We ran HSE12 on Lu3CuO6 (P-1) and found that its lowest ω_opt(Γ) (< 0 if imaginary) is 90.08 cm⁻¹. We ran DFT-PBEsol on cubic zirconium trialuminide (6 GPa) and found that its lowest ω_opt(Γ) (< 0 if imaginary) is 232.6 cm⁻¹. We ran HISS on ZnGa2SiAs4 (I-42m) (+1% biaxial strain in the (100) plane) and found that its lowest ω_opt(Γ) (< 0 if imaginary) is 89.21 cm⁻¹. We ran r2SCAN+D3(BJ) on AlBr2 (No. 12) (fixed GaBr2 cell) and found that its lowest ω_opt(Γ) (< 0 if imaginary) is 30.62 cm⁻¹.